Relaxed structures from a DFT study of an As vacancy near the interface of Al2O3 on As-terminated In0.5Ga0.5As(001)

They can include metastable forms and reference structures, such as a clean host or a free molecule. Learned potentials proposed many of the starting structures, and made any amorphous part.

A periodic cell (Al116As111Ga48H8In48O162, charge -1), relaxed in HSE06:
493
Lattice="11.849 11.7451 0 -11.849 11.7451 0 -0.5169 -0.4714 31.2563" pbc="T T T"
As 4.151 4.696 0.197
As 0.939 12.444 0.221
As -10.91 12.451 0.222
As -3.9 13.777 0.245
As 7.946 13.791 0.241
As 4.152 16.431 0.192
As -3.721 7.707 0.274
As -3.731 19.445 0.274
As -1.208 4.789 0.391
H 5.252 5.726 0.403
As -1.213 16.527 0.389
H 5.251 17.462 0.401
As 0.656 6.459 0.495
As 0.651 18.197 0.489
As -8.386 9.326 0.63
As 3.459 9.314 0.619
As 9.599 9.652 0.648
As -2.24 9.657 0.654
In -6.062 8.685 1.549
In 5.782 8.682 1.547
In -0.051 2.717 1.562
Ga -9.192 11.443 1.615
Ga 2.659 11.432 1.612
In -0.054 14.455 1.562
Ga 8.521 11.708 1.748
In 5.722 14.646 1.672
In -6.126 14.653 1.67
Ga -3.323 11.707 1.761
Ga 2.622 5.681 1.899
Ga -2.842 5.882 1.872
In -0.15 8.564 1.891
Ga 2.618 17.418 1.892
Ga -2.849 17.626 1.867
In -0.159 20.304 1.883
As -7.73 13.024 3.014
As 4.12 13.013 3.016
As -4.468 4.355 3.116
As -1.762 13.091 3.118
As 10.084 13.089 3.105
As -4.473 16.107 3.119
As 4.186 7.155 3.178
As -4.605 10.128 3.21
As 7.241 10.129 3.201
As 4.179 18.898 3.169
As 1.416 4.073 3.29
As 1.4 10.085 3.306
As 1.414 15.812 3.288
As 1.385 21.833 3.294
As -1.703 7.239 3.518
As -1.713 18.984 3.513
In -6.198 11.621 4.644
In 5.654 11.612 4.65
Ga -3.164 14.525 4.601
Ga 8.692 14.514 4.598
In 5.708 5.677 4.692
Ga 2.808 8.588 4.697
In -0.259 11.568 4.671
In 11.575 11.567 4.664
Ga -9.004 14.427 4.688
Ga 2.842 14.418 4.687
In 5.707 17.416 4.674
Ga 2.79 20.336 4.679
In -0.123 5.596 4.782
Ga -3.202 8.699 4.776
Ga 8.638 8.7 4.773
In -0.136 17.336 4.771
As -7.735 10.11 6.135
As -10.443 12.983 6.119
As -4.535 13.049 6.091
As 1.416 12.98 6.138
As 7.321 13.036 6.095
As -1.811 4.172 6.166
As 4.174 4.161 6.169
As 1.463 7.12 6.189
As -4.571 7.16 6.153
As -1.805 10.133 6.205
As 4.141 10.095 6.162
As 10.032 10.134 6.204
As -1.824 15.931 6.17
As 4.175 15.904 6.156
As -4.571 18.916 6.17
As 1.438 18.875 6.17
In -0.161 2.72 7.618
Ga 2.808 5.642 7.647
Ga -3.18 5.683 7.604
In -6.15 8.637 7.62
In -0.179 8.605 7.615
Ga -9.109 11.534 7.634
Ga 2.768 11.53 7.645
Ga -3.183 11.598 7.621
Ga 8.661 11.581 7.643
In -0.187 14.462 7.612
In 5.764 14.466 7.642
Ga -3.185 17.442 7.63
Ga 2.788 17.39 7.604
In -0.203 20.348 7.62
In 5.72 8.631 7.68
In -6.09 14.467 7.659
As -4.537 4.236 9.106
As 1.43 4.191 9.107
As -1.801 7.133 9.064
As 4.17 7.088 9.131
As -4.533 10.095 9.06
As 1.418 10.055 9.109
As 7.339 10.084 9.141
As -7.723 12.996 9.09
As -1.805 13.027 9.089
As 4.158 13.003 9.105
As 10.057 13.027 9.08
As -4.533 15.978 9.112
As 1.407 15.953 9.064
As -1.814 18.901 9.103
As 4.122 18.871 9.063
As 1.386 21.808 9.106
In -0.22 5.649 10.538
Ga -3.169 8.619 10.525
In -0.19 11.555 10.538
Ga 2.787 14.507 10.54
Ga 8.709 14.512 10.537
In -0.231 17.386 10.537
Ga 2.784 8.55 10.565
In -6.125 11.526 10.557
In 11.633 11.547 10.56
In 5.755 11.554 10.61
Ga -9.031 14.486 10.6
Ga -3.172 14.493 10.566
In 5.683 17.435 10.584
Ga 2.749 20.296 10.555
In -6.12 17.383 10.679
Ga -3.172 20.33 10.659
As -1.786 4.176 12.044
As 1.382 7.082 12.014
As -4.575 7.185 12.01
As -7.695 9.994 11.979
As 4.197 9.992 12.014
As -1.782 10.067 11.97
As -10.485 13.061 11.999
As -4.621 13.09 11.999
As 1.4 13.069 11.97
As 7.355 13.095 12.037
As -1.771 15.908 12.027
As 1.347 18.845 12.014
As 10.071 10.106 12.08
As 4.106 15.962 12.08
As -7.606 15.812 12.188
As -4.478 18.777 12.164
Ga -9.08 11.521 13.316
Ga 2.803 11.555 13.306
Ga -3.211 5.678 13.405
Ga -3.112 11.642 13.354
Ga 2.699 5.556 13.483
In -0.188 8.608 13.474
Ga 8.756 11.681 13.514
Ga 2.635 17.369 13.546
In -0.18 20.34 13.528
In -0.186 2.748 13.584
In -6.128 8.615 13.604
In 5.806 8.582 13.584
Ga -6.081 14.364 13.626
In -0.186 14.46 13.553
In 5.783 14.552 13.555
Ga -3.15 17.19 13.693
As -7.7 12.917 14.741
As -10.429 10.193 14.834
As 1.343 10.285 14.79
As 4.129 12.977 14.807
As -1.891 7.123 14.851
As 3.92 7.179 14.879
As 7.401 10.227 14.933
As -4.47 10.256 14.852
As -1.899 13.086 14.945
As -1.823 18.83 14.915
As 3.984 18.858 14.969
As 1.351 4.214 15.13
As -4.556 4.394 15.062
As -1.719 1.314 15.155
In -3.993 14.999 15.186
As 1.312 15.948 15.16
Ga -3.098 8.774 16.265
Ga -8.997 8.871 16.344
Ga 2.767 8.938 16.271
Ga -9.078 14.23 16.323
Ga -2.986 20.503 16.288
In 5.614 11.537 16.384
In -6.107 11.643 16.418
Ga 2.738 14.262 16.411
Ga -3.151 2.918 16.466
In -0.338 5.795 16.474
In -0.242 11.6 16.527
In -11.916 11.496 16.608
In -0.36 17.49 16.628
In 5.501 17.46 16.587
In 5.057 5.946 16.836
H -3.275 12.665 17.423
As -5.275 7.98 17.517
As 0.681 8.025 17.478
As 6.526 7.995 17.539
As -4.534 13.504 17.544
As 0.765 19.722 17.544
H 8.432 12.063 17.739
As 2.009 12.312 17.743
As -7.322 15.297 17.682
As -9.699 12.317 17.77
As 7.324 13.098 17.772
As 4.546 15.239 17.765
As -1.27 9.508 17.862
As 4.622 9.611 17.873
As -7.113 9.655 17.871
As -1.185 21.21 17.941
As -1.848 4.512 18.254
As -1.89 16.267 18.361
H 0.998 7.748 18.933
H 1.084 19.489 19.006
Al 3.031 3.963 19.449
Al 3.01 15.726 19.451
O -2.283 11.599 19.666
O 1.432 4.681 19.756
O -4.947 5.913 19.832
O 9.617 11.53 19.752
O 1.43 16.446 19.791
Al -0.143 3.761 19.866
Al -4.918 7.861 19.907
Al 6.926 7.87 19.934
Al -0.183 15.584 19.899
O -4.928 17.688 19.87
O 0.022 1.975 19.964
Al -3.191 5.737 19.977
Al -4.417 13.576 20.01
O -0.019 13.773 19.965
Al -3.146 17.516 20.011
Al -10.249 12.804 20.069
Al 1.531 12.839 20.055
O -4.898 9.624 20.196
O 6.944 9.654 20.183
Al 7.487 13.505 20.195
O -7.423 12.097 20.343
O 4.553 12.132 20.289
O -3.064 7.512 20.396
Al -3.542 10.739 20.436
Al -1.492 12.885 20.442
O -3.085 19.301 20.442
Al -1.424 1.073 20.504
O -2.695 2.356 20.526
O 3.849 5.191 20.545
Al 8.345 10.695 20.521
Al -6.274 10.818 20.51
O -2.775 14.136 20.519
Al 5.646 10.861 20.633
O -9.075 14.27 20.642
O 3.843 16.924 20.575
O -4.788 11.977 20.735
Al 4.515 13.746 20.722
O 2.75 14.26 20.651
O -5.785 14.559 20.702
O 6.124 14.563 20.702
Al -7.352 13.692 20.822
Al -6.353 5.761 20.877
Al 5.504 5.776 20.892
Al 2.154 5.861 21.04
O 7.146 11.938 20.968
O -6.382 7.523 21.089
O 5.459 7.542 21.108
Al 2.147 17.606 21.064
O -10.715 11.642 21.278
O 1.127 11.653 21.259
O 2.643 7.545 21.398
O 2.642 19.286 21.416
O -0.674 3.875 21.597
O -3.077 4.981 21.605
O 0.413 6.399 21.595
O 0.401 18.143 21.628
Al -2.031 8.312 21.657
O -0.675 15.58 21.669
O -3.085 16.746 21.651
Al -2.007 20.031 21.69
O -0.313 8.909 21.83
O -2.71 9.966 21.818
O 9.14 9.916 21.895
O -0.303 20.653 21.853
Al -2.493 3.344 22.018
Al -7.69 8.334 22.002
Al 4.145 8.352 22.007
O -7.107 10.049 21.985
O 4.741 10.071 22.014
Al -2.534 15.091 22.029
O -1.369 12.559 22.235
O -1.337 0.771 22.287
Al 0.65 10.425 22.337
O -5.584 5.143 22.405
Al 1.081 7.875 22.369
Al -11.199 10.419 22.366
O -5.605 16.89 22.425
Al 1.086 19.615 22.395
O 2.019 4.793 22.505
O -7.432 14.412 22.525
O 4.435 14.421 22.48
Al -5.662 15.089 22.459
Al 6.195 15.087 22.453
O 2.014 16.534 22.524
Al 0.215 5.003 22.63
O 7.814 14.32 22.648
O -4.06 14.331 22.672
Al 2.734 14.958 22.709
Al 0.211 16.747 22.659
Al 2.731 3.232 22.767
Al -3.908 5.91 22.915
Al -3.915 17.672 22.945
O -2.59 7.207 22.971
O -9.921 9.417 23.036
O 1.93 9.422 23.008
O -2.562 18.947 23.014
Al -2.098 10.98 23.127
Al 9.742 10.896 23.227
Al -0.415 1.875 23.33
O 1.257 2.457 23.308
Al -0.427 13.67 23.281
O 1.267 14.193 23.29
Al -7.044 10.989 23.549
Al 4.801 11.007 23.578
O -1.726 3.025 23.677
O -7.737 7.738 23.711
O 4.102 7.747 23.712
O -5.948 12.506 23.739
O -1.774 14.76 23.701
O -0.45 10.779 23.768
O 5.902 12.517 23.751
O -0.436 22.495 23.821
O -3.375 11.797 23.996
O 8.476 11.8 24.026
Al -4.376 13.255 24.025
Al 7.478 13.259 24.021
O 1.237 7.33 24.073
O -8.3 12.27 24.111
O 3.549 12.282 24.111
O 1.243 19.06 24.095
O 7.088 7.088 24.236
O -0.382 5.19 24.318
O -4.758 7.038 24.254
O -5.709 10.02 24.346
O -5.736 14.909 24.324
O 6.134 14.917 24.309
O -0.397 16.929 24.341
O -3.512 4.87 24.379
O 6.131 10.036 24.373
Al -7.201 13.693 24.439
Al 4.646 13.71 24.427
O -3.538 16.636 24.417
Al 2.58 8.597 24.54
O -2.797 9.444 24.503
O 9.05 9.471 24.538
O 3.232 3.312 24.625
Al -3.038 7.733 24.621
Al -9.26 8.585 24.554
O 3.241 15.052 24.603
Al -3.044 19.496 24.64
Al -6.458 7.192 24.782
Al 5.39 7.202 24.777
O -8.071 9.981 24.834
O 3.765 9.99 24.838
Al -1.872 4.313 24.901
Al -4.121 10.455 24.92
Al -1.894 16.054 24.91
O -0.004 1.409 24.997
Al 7.71 10.477 24.959
O -0.02 13.173 24.959
Al -5.161 4.667 25.086
Al -5.178 16.388 25.107
Al 1.544 2.395 25.212
Al 1.54 14.146 25.183
O 5.109 5.498 25.263
Al 0.821 6.132 25.312
O 5.106 17.234 25.256
Al 0.825 17.851 25.329
Al -11.963 11.475 25.397
Al -0.128 11.494 25.351
Al -8.811 11.454 25.662
Al 3.021 11.466 25.655
Al 3.598 4.629 25.811
O -3.948 13.421 25.815
O 7.904 13.433 25.813
Al 3.597 16.364 25.797
O 2.472 5.913 25.935
O -2.252 6.986 25.944
O -10.48 10.75 25.933
O 1.348 10.755 25.902
O 2.482 17.657 25.944
Al -6.513 9.859 25.966
Al 5.317 9.861 25.986
O -2.273 18.757 25.973
O 0.998 3.674 26.249
O 1.008 15.431 26.231
O -6.516 8.103 26.31
O 5.323 8.104 26.309
O 2.232 8.453 26.296
O -9.373 13.049 26.28
O 2.462 13.058 26.27
O -6.9 13.717 26.263
O 4.948 13.735 26.254
O 2.242 20.194 26.312
O -1.977 3.469 26.449
O -1.499 11.82 26.469
O 10.344 11.814 26.486
O -1.986 15.216 26.459
Al -2.319 1.685 26.604
O -4.722 10.256 26.563
O 7.108 10.259 26.593
Al -2.317 13.431 26.599
O 6.823 15.871 26.737
Al -5.29 14.088 26.765
Al 6.559 14.11 26.753
O -5.041 15.85 26.755
O 0.309 6.729 26.907
O -7.419 11.108 26.866
O 4.41 11.121 26.87
O 0.31 18.466 26.919
Al -1.258 7.565 27.243
O -0.696 9.262 27.259
Al 1.142 9.569 27.318
Al -1.249 19.31 27.252
O -0.692 21.008 27.273
Al 1.151 21.31 27.338
O 3.523 3.862 27.449
O 3.517 15.607 27.443
Al 2.157 7.004 27.461
Al -8.338 13.785 27.533
Al 3.506 13.789 27.521
Al 2.164 18.743 27.469
Al 1.119 3.656 27.98
Al -6.634 7.629 28.043
Al 5.214 7.624 28.041
Al -1.199 10.844 27.967
Al 10.641 10.841 27.988
Al 1.123 15.404 27.967
O 3.838 6.534 28.241
Al -4.134 10.021 28.222
O 3.844 18.281 28.248
Al -2.148 3.719 28.307
Al -5.085 4.864 28.337
Al 7.695 10.027 28.254
Al -2.148 15.458 28.316
Al -5.088 16.597 28.349
O -2.468 1.945 28.371
O -5.251 6.597 28.425
O 6.591 6.585 28.422
O -3.425 8.466 28.363
O 8.396 8.474 28.398
O -11.367 11.136 28.371
O 0.491 11.134 28.358
O -2.464 13.682 28.371
O -4.939 13.779 28.43
O 6.905 13.792 28.419
O 1.871 2.131 28.62
O 1.794 8.466 28.635
Al -7.081 11.215 28.627
Al 4.76 11.233 28.631
O 1.864 13.877 28.611
O -0.484 4.106 28.678
O -3.378 4.926 28.749
O 1.694 5.29 28.702
O -2.782 11.119 28.691
O 9.056 11.126 28.704
O -0.48 15.854 28.669
O 1.699 17.037 28.698
O 1.793 20.202 28.651
O -1.495 6.76 28.829
O -7.13 9.165 28.783
O 4.719 9.166 28.773
O -3.381 16.666 28.755
O -1.5 18.509 28.835
O -7.38 13.081 28.891
O 4.464 13.095 28.885
Al 3.62 4.897 28.969
O -5.281 11.171 28.978
O 6.554 11.189 28.997
Al 3.625 16.64 28.964
Al -3.398 6.865 29.096
Al -3.406 18.607 29.098
O -8.852 11.042 29.182
O 3 11.049 29.194
Al -3.844 12.546 29.191
Al 7.998 12.561 29.191
O -6.416 15.845 29.219
O 5.434 15.857 29.204
Al -0.071 5.735 29.334
Al -10.277 12.203 29.349
Al 1.569 12.205 29.345
Al -0.07 17.482 29.326
Al -8.773 9.282 29.582
Al 3.076 9.285 29.573
Al -6.174 14.101 29.697
Al 5.672 14.114 29.688
H -2.354 9.412 30.479
H -2.362 21.144 30.472

A periodic cell (Al116As111Ga48H8In48O162, charge -2, net moment 1 μB), relaxed in HSE06:
493
Lattice="11.849 11.7451 0 -11.849 11.7451 0 -0.5169 -0.4714 31.2563" pbc="T T T"
As 4.155 4.694 0.21
As -10.906 12.449 0.22
As 0.947 12.446 0.228
As -3.896 13.781 0.241
As 7.949 13.792 0.236
As 4.151 16.431 0.189
As -3.723 7.698 0.269
As -3.727 19.441 0.278
As -1.215 4.774 0.375
H 5.253 5.722 0.432
As -1.212 16.52 0.394
H 5.251 17.46 0.401
As 0.643 6.449 0.47
As 0.651 18.19 0.489
As -8.383 9.318 0.627
As 3.472 9.319 0.624
As -2.241 9.65 0.647
As 9.604 9.649 0.65
In -6.057 8.678 1.541
In -0.051 2.711 1.558
In 5.789 8.676 1.552
Ga -9.19 11.437 1.61
Ga 2.665 11.431 1.617
In -0.053 14.451 1.569
Ga -3.322 11.702 1.749
Ga 8.526 11.706 1.746
In -6.12 14.643 1.662
In 5.725 14.643 1.664
Ga 2.61 5.679 1.888
Ga -2.842 5.872 1.859
In -0.151 8.55 1.879
Ga 2.621 17.415 1.893
Ga -2.846 17.62 1.872
In -0.154 20.298 1.884
As -7.724 13.015 3.01
As 4.127 13.009 3.018
As -4.466 4.351 3.113
As -1.761 13.079 3.117
As 10.087 13.085 3.108
As -4.472 16.097 3.119
As 4.181 7.147 3.173
As -4.6 10.12 3.204
As 7.248 10.125 3.204
As 4.186 18.892 3.17
As 1.414 4.068 3.286
As 1.396 10.073 3.298
As 1.421 15.807 3.292
As 1.391 21.827 3.295
As -1.704 7.226 3.51
As -1.707 18.978 3.516
In -6.194 11.609 4.639
Ga -3.162 14.513 4.597
Ga 8.695 14.514 4.597
In 5.706 5.666 4.686
Ga 2.805 8.58 4.69
In -0.259 11.553 4.668
In 5.658 11.605 4.65
In 11.581 11.56 4.664
Ga -9.002 14.418 4.68
Ga 2.847 14.408 4.69
In 5.714 17.409 4.68
Ga 2.797 20.327 4.68
In -0.125 5.588 4.779
Ga -3.199 8.687 4.771
Ga 8.644 8.694 4.774
In -0.13 17.328 4.773
As -7.723 10.095 6.138
As -10.434 12.973 6.12
As -4.529 13.031 6.087
As 1.421 12.961 6.134
As 7.324 13.037 6.091
As 4.176 4.148 6.164
As -1.804 4.163 6.171
As -4.56 7.148 6.162
As 1.463 7.109 6.184
As -1.799 10.112 6.204
As 4.14 10.085 6.154
As 10.039 10.125 6.205
As -1.818 15.915 6.164
As 4.183 15.891 6.16
As -4.57 18.904 6.164
As 1.447 18.862 6.172
In -0.152 2.711 7.622
Ga 2.807 5.629 7.639
Ga -3.162 5.677 7.62
In -6.141 8.622 7.631
In -0.173 8.588 7.624
Ga -9.098 11.52 7.635
Ga 2.769 11.51 7.648
Ga -3.177 11.575 7.618
Ga 8.67 11.586 7.631
In -6.089 14.446 7.65
In -0.185 14.44 7.607
Ga -3.181 17.427 7.618
Ga 2.794 17.373 7.609
In -0.193 20.336 7.619
In 5.717 8.618 7.669
In 5.768 14.452 7.654
As -4.524 4.224 9.108
As 1.442 4.178 9.11
As -1.774 7.115 9.093
As 4.164 7.078 9.117
As 1.425 10.033 9.119
As -4.515 10.073 9.07
As 7.333 10.093 9.107
As -7.707 12.974 9.096
As -1.794 12.997 9.084
As 4.159 12.979 9.108
As 10.071 13.012 9.083
As 1.412 15.924 9.059
As -4.527 15.956 9.099
As -1.81 18.883 9.092
As 4.125 18.855 9.07
As 1.396 21.794 9.107
Ga -3.176 14.459 10.547
Ga 2.782 14.471 10.548
Ga 8.727 14.502 10.539
In -0.226 17.362 10.525
In -0.18 5.636 10.577
Ga 2.791 8.525 10.586
Ga -3.144 8.61 10.552
In -6.112 11.497 10.568
In -0.185 11.528 10.552
In 5.758 11.531 10.618
Ga -9.02 14.467 10.599
In -6.132 17.355 10.645
In 5.693 17.417 10.587
Ga 2.746 20.275 10.564
Ga -3.169 20.354 10.604
In -0.201 23.276 10.568
As -4.556 7.159 12.011
As -7.683 9.962 11.985
As 4.206 9.967 12.023
As -1.76 10.057 12.013
As -10.469 13.046 12.006
As -4.576 13.036 12.005
As 1.394 13.04 11.992
As 7.358 13.087 12.022
As -1.741 15.834 12.01
As 1.332 18.818 12.017
As -1.759 4.149 12.056
As 1.441 7.041 12.067
As 10.067 10.086 12.064
As 4.11 15.93 12.062
As -4.528 18.836 12.077
As -7.591 15.793 12.183
Ga -9.068 11.494 13.318
Ga 2.803 11.515 13.324
Ga -3.191 5.652 13.409
Ga -3.057 11.654 13.436
Ga -3.144 17.267 13.448
In -0.148 8.581 13.493
Ga 8.747 11.666 13.494
Ga -6.046 14.324 13.546
Ga 2.636 17.326 13.524
In -0.241 20.278 13.531
In -0.151 2.735 13.614
Ga 2.799 5.551 13.578
In 5.752 8.534 13.635
In -6.109 8.58 13.61
In -0.197 14.395 13.618
In 5.78 14.526 13.551
As -7.655 12.884 14.747
As -10.458 10.152 14.793
As 1.43 10.185 14.835
As 4.122 12.963 14.808
As -1.855 7.082 14.851
As -4.436 10.21 14.859
As 7.396 10.213 14.895
As -1.923 18.775 14.934
As 3.993 18.799 14.933
As -4.553 4.367 15.047
As -1.725 1.292 15.141
As 4.13 6.974 15.073
As -1.912 13.107 15.069
As 1.415 4.149 15.181
As 1.317 15.925 15.156
In -4.308 15.166 15.432
Ga -3.066 8.723 16.274
Ga 8.761 8.733 16.344
Ga -9.006 8.817 16.273
Ga 2.885 8.8 16.294
In -6.112 11.537 16.425
In 5.626 11.52 16.361
Ga -9.079 14.072 16.39
Ga 2.731 14.236 16.43
Ga -3.154 2.899 16.461
In -0.3 5.752 16.479
In -0.196 11.549 16.509
In -5.824 17.385 16.516
In -11.966 11.425 16.581
In -0.389 17.443 16.605
In 5.506 17.421 16.58
H -3.287 12.624 17.432
As -5.27 7.933 17.492
As 0.729 7.971 17.492
As 0.751 19.673 17.486
As 6.579 8.028 17.559
As -4.577 13.39 17.62
H 8.43 12.054 17.749
As -7.165 9.551 17.816
As -9.754 12.163 17.774
As 2.031 12.284 17.761
As 7.318 13.087 17.766
As -7.397 15.202 17.773
As 4.538 15.221 17.774
As -1.225 9.459 17.863
As 4.673 9.618 17.886
As -1.202 21.148 17.909
As -1.879 4.516 18.244
As -1.89 16.237 18.369
H 1.009 7.664 18.949
H 1.079 19.423 18.944
Al 2.953 4.038 19.43
Al 3.011 15.728 19.463
O -2.267 11.589 19.662
O 1.365 4.716 19.751
O -4.969 5.933 19.849
O 9.61 11.514 19.751
Al -7.254 13.765 19.845
O 1.429 16.444 19.801
O 0.007 1.976 19.94
Al -0.188 3.764 19.858
Al -4.935 7.883 19.894
Al 6.936 7.869 19.943
Al -0.178 15.565 19.912
O -4.93 17.692 19.865
Al -3.214 5.745 19.977
O -7.286 12.095 20.042
Al -10.275 12.793 20.044
O 0.008 13.756 19.984
Al -3.148 17.514 20.001
Al 1.55 12.811 20.075
Al -4.375 13.561 20.125
O 6.939 9.643 20.231
O -4.906 9.658 20.157
Al 7.473 13.504 20.187
O 4.532 12.125 20.315
O -3.076 7.521 20.395
Al -3.514 10.728 20.445
O -3.075 19.297 20.443
Al -1.435 1.065 20.495
O -2.708 2.347 20.521
O 3.813 5.234 20.509
Al 8.335 10.695 20.535
Al -1.461 12.861 20.451
O -2.721 14.132 20.513
Al 5.627 10.846 20.633
Al -6.209 10.887 20.581
O -9.058 14.249 20.589
O -5.807 14.556 20.611
O 3.84 16.941 20.578
Al 4.513 13.743 20.733
O 2.752 14.263 20.668
O 6.117 14.564 20.703
Al -6.368 5.798 20.898
Al 5.489 5.769 20.877
O -4.718 11.97 20.867
O 7.13 11.939 20.959
Al 2.131 5.884 21.056
O 5.454 7.534 21.109
O -6.392 7.565 21.099
Al 2.146 17.617 21.066
O -10.715 11.643 21.267
O 1.138 11.623 21.279
O 2.625 7.554 21.444
O 2.638 19.302 21.413
O -0.693 3.86 21.594
O -3.089 4.98 21.602
O 0.402 6.388 21.64
O -3.076 16.746 21.638
O 0.401 18.15 21.631
Al -2.027 8.299 21.659
O -0.669 15.572 21.682
Al -2.009 20.032 21.695
O -2.702 9.949 21.821
O -0.316 8.885 21.861
O 9.143 9.919 21.903
O -0.306 20.664 21.864
Al -2.504 3.337 22.014
Al 4.148 8.334 22.025
Al -7.709 8.388 22
O -7.132 10.125 21.978
O 4.721 10.061 22.022
Al -2.555 15.089 22.026
O -1.357 12.538 22.239
O -1.33 0.768 22.275
Al 2.726 3.101 22.443
O 2.02 4.718 22.434
O -5.594 5.154 22.414
Al 1.064 7.847 22.444
Al -11.199 10.433 22.369
Al 0.635 10.404 22.365
Al -5.764 15.038 22.389
O -5.611 16.861 22.396
Al 1.084 19.625 22.394
O 4.433 14.423 22.489
Al 6.189 15.095 22.454
O 2.017 16.542 22.527
Al 0.236 4.958 22.632
O -4.115 14.311 22.579
O 7.802 14.321 22.646
O -7.437 14.495 22.645
Al 2.728 14.959 22.705
Al 0.214 16.749 22.658
Al -3.907 5.913 22.919
Al -3.932 17.659 22.925
O -2.604 7.214 22.977
O -9.915 9.429 23.026
O -2.563 18.94 23.008
O 1.885 9.397 23.085
O 1.288 2.435 23.235
Al 9.751 10.9 23.234
Al -2.127 10.96 23.155
Al -0.39 1.879 23.307
Al -0.438 13.671 23.274
O 1.26 14.198 23.29
Al -7.072 11.04 23.569
Al 4.792 10.999 23.581
O -1.737 2.998 23.667
O 4.109 7.738 23.731
O -7.744 7.771 23.706
O -1.809 14.744 23.694
O -0.471 10.766 23.789
O -5.978 12.509 23.775
O 5.898 12.515 23.757
O -0.423 22.526 23.829
O -3.405 11.828 23.972
O 8.474 11.799 24.024
Al -4.42 13.3 24.011
Al 7.475 13.257 24.018
O 1.267 7.244 24.127
O -8.34 12.298 24.126
O 3.544 12.277 24.113
O 1.234 19.079 24.097
O 7.087 7.089 24.22
O -0.383 5.152 24.31
O -4.767 7.037 24.263
O -5.74 10.017 24.337
O -5.653 14.871 24.35
O 6.127 14.925 24.312
O -0.395 16.923 24.34
O -3.514 4.867 24.375
O 6.128 10.032 24.369
Al 4.641 13.71 24.426
Al -7.254 13.765 24.396
O -3.524 16.646 24.405
O -2.836 9.48 24.487
O 9.053 9.467 24.534
Al -3.058 7.763 24.618
Al -9.267 8.611 24.556
Al 2.58 8.558 24.576
O 3.234 15.052 24.603
Al -3.046 19.489 24.629
O 3.211 3.319 24.737
Al -6.47 7.211 24.778
Al 5.399 7.187 24.787
O -8.091 10.008 24.844
O 3.762 9.981 24.848
Al -1.875 4.289 24.88
Al -4.164 10.501 24.904
Al -1.895 16.047 24.899
O 0.037 1.466 24.987
Al 7.709 10.47 24.951
O -0.027 13.175 24.954
Al -5.171 4.684 25.077
Al -5.155 16.371 25.099
Al 1.606 2.467 25.174
Al 1.535 14.145 25.181
O 5.092 17.248 25.248
O 5.141 5.486 25.273
Al 0.817 17.866 25.325
Al 0.866 5.987 25.364
Al -11.933 11.537 25.392
Al -0.132 11.497 25.355
Al -8.825 11.494 25.674
Al 3.016 11.46 25.658
Al 3.63 4.629 25.84
O -3.944 13.406 25.82
O 7.902 13.439 25.81
Al 3.589 16.369 25.791
O -2.268 7.028 25.943
O -10.484 10.759 25.937
O 1.341 10.768 25.923
O 2.47 17.66 25.943
O 2.539 5.944 25.989
Al -6.536 9.875 25.964
Al 5.313 9.857 25.983
O -2.28 18.768 25.977
O 0.998 3.782 26.209
O 1.004 15.425 26.235
O -6.531 8.117 26.309
O 5.33 8.1 26.318
O 2.233 8.471 26.331
O -9.415 13.069 26.312
O 2.461 13.059 26.269
O -6.918 13.737 26.268
O 4.944 13.737 26.253
O 2.234 20.2 26.312
O -1.978 3.476 26.443
O -1.499 11.821 26.474
O 10.363 11.847 26.474
O -1.983 15.215 26.452
Al -2.323 1.7 26.601
O -4.746 10.283 26.554
O 7.109 10.258 26.587
Al -2.324 13.429 26.595
Al -5.298 14.091 26.737
Al 6.555 14.121 26.741
O 6.814 15.883 26.728
O -5.019 15.854 26.757
O 0.32 6.691 26.925
O -7.436 11.124 26.875
O 4.413 11.124 26.869
O 0.305 18.472 26.921
Al -1.231 7.559 27.216
O -0.693 9.26 27.263
Al 1.141 9.582 27.337
Al -1.252 19.321 27.252
O -0.697 21.017 27.276
Al 1.145 21.322 27.335
O 3.515 15.611 27.44
O 3.507 3.879 27.495
Al 2.174 7.016 27.483
Al -8.335 13.803 27.524
Al 3.505 13.791 27.516
Al 2.16 18.753 27.465
Al 1.141 3.693 27.958
Al -6.639 7.64 28.041
Al -1.211 10.842 27.967
Al 10.644 10.858 27.971
Al 1.12 15.404 27.967
Al 5.229 7.634 28.054
Al -4.164 10.045 28.216
Al 7.697 10.038 28.247
O 3.838 18.289 28.245
Al -2.142 3.735 28.301
Al -5.088 4.866 28.331
O 3.854 6.559 28.293
Al -2.149 15.461 28.302
Al -5.078 16.598 28.348
O -2.469 1.961 28.37
O -5.262 6.597 28.418
O 6.607 6.59 28.425
O -3.484 8.49 28.388
O 8.395 8.486 28.412
O -11.37 11.149 28.371
O 0.476 11.134 28.376
O -2.467 13.689 28.369
O -4.949 13.788 28.414
O 6.903 13.805 28.409
O 1.845 2.16 28.624
O -0.476 4.136 28.65
Al -7.095 11.237 28.631
Al 4.762 11.236 28.627
O 1.862 13.878 28.613
O 1.788 20.213 28.65
O -3.38 4.937 28.738
O 1.704 5.319 28.716
O 1.786 8.472 28.661
O -2.796 11.129 28.684
O 9.057 11.142 28.684
O -0.484 15.858 28.668
O 1.696 17.036 28.7
O -1.508 6.786 28.813
O -7.137 9.172 28.785
O 4.728 9.18 28.778
O -3.371 16.67 28.761
O -1.5 18.518 28.837
O -7.397 13.098 28.902
O 4.462 13.098 28.883
Al 3.627 4.915 28.998
O -5.298 11.194 28.983
O 6.558 11.202 28.99
Al 3.621 16.647 28.957
Al -3.411 6.88 29.077
Al -3.405 18.612 29.096
O -8.86 11.055 29.193
O 2.997 11.051 29.19
Al -3.851 12.562 29.177
Al 7.998 12.575 29.179
O -6.403 15.861 29.234
O 5.431 15.862 29.203
Al -0.066 5.768 29.292
Al -10.283 12.227 29.339
Al 1.567 12.207 29.346
Al -0.071 17.486 29.319
Al -8.778 9.293 29.58
Al 3.082 9.289 29.578
Al -6.174 14.112 29.683
Al 5.671 14.119 29.68
H -2.362 9.402 30.47
H -2.359 21.142 30.474
